Computed values

With r2SCAN meta-GGA, we obtain for Sc diffusion along the Σ5 (310)[001] symmetric tilt grain boundary in fcc Rh (remark: this method missed its lab check; may depend on the cell's width) a migration energy of the Sc interstitial or interstitialcy along [001] of 1.22 eV and a migration energy of the Sc interstitial or interstitialcy along [1-30] of 1.47 eV.